When MgCr(CO3)2 [#13] is calculated with r²SCAN+U+rVV10, the energy of formation is -1.98 eV/atom.

When Heusler Cu2TiAl is calculated with DFT (r2SCAN), the energy of formation is -0.34 eV/atom.

We ran DFT (r2SCAN) on Mo3CrC3 [Pmm2] and found that its energy of formation is -0.09 eV/atom.

We ran DFT (r2SCAN) on LiMnGe [#216] and found that its shear modulus is 28 GPa and its Young's modulus is 71 GPa.

We ran AFQMC on cohesion (against r²SCAN) on MgMo2N4 [#166] and found that its correction by AFQMC to the cohesive energy is 0.29 eV per atom.

When La2MnN4 [#62] is calculated with DFT (r2SCAN), the density is 6.43 g/cm³, the energy above competing phases is -32 meV/atom, the cohesive energy is 5.48 eV/atom and the states at Fermi level is 0.28 per eV per atom.

We ran DFT (r2SCAN) on Fe2Pt5Al [#65] and found that its largest atomic moment is 3.44 μB, its magnetisation is 0.00 T, its size of the spin polarisation at Fermi level is 0.00 % and its lead of parallel spins over the best other order is -125 meV per magnetic atom.

When Li2BaCl4 [I422] is calculated with PBE0, the net moment is 0.00 μB/atom.

We ran DFT (r2SCAN) on Cu2Ru2O5 [P1] and found that its volume is 11.0 Å³/atom.

We ran DFT (r2SCAN) on DyZr3N2 [P63/mmc] and found that its energy of formation is -1.29 eV/atom.

We ran r²SCAN+rVV10 on wurtzite BeTe [P63mc] and found that its computed least direct gap is 3.20 eV. Measurements on BeTe (zinc blende, F-43m) find a smallest direct gap of 4.1 eV (300 K, optical reflection).

We ran r²SCAN+U+rVV10 on Bi3NiO6 [P-1] and found that its density is 9.01 g/cm³ and its energy above competing phases is 60 meV/atom.